Calculated properties

At the DFT-r2SCAN level, a sheet of CuNiO4 (+3% biaxial strain in its plane) shows a magnetic moment of 0.17 μB/atom.
At the DFT-r2SCAN level, FeGa2Te4 (iron gallium telluride) (P-42m, tetragonal) (remark: not the ground state) shows a magnetic moment of 0.57 μB/atom.
According to DFT-PBE, Li2Fe12P7 (lithium iron phosphide) (P-6, hexagonal) has a magnetic moment of 0.47 μB/atom.
According to DFT-PBEsol, NbW3CrN5 (niobium tungsten chromium nitride) (P3m1, trigonal) ((0001) plane strained biaxially by -1%) has a magnetic moment of 0.05 μB/atom.
At the DFT-PBEsol level, LiInCo2O4 (lithium indium cobalt oxide) (C2/m, monoclinic) shows a magnetic moment of 0.75 μB/atom.
According to DFT-PBE, the Pd-Fe-Co compound PdFeCo (I4mm, tetragonal) has a magnetic moment of 1.65 μB/atom.
According to MS2, Cu2MnPbS4 (copper manganese lead sulfide) (I-42m, tetragonal) has a magnetic moment of 0.42 μB/atom.
At the DFT-PBE level, VO2 (vanadium oxide) (P42/mnm, tetragonal) (lattice fixed to that of NbO2) shows a magnetic moment of 0.33 μB/atom.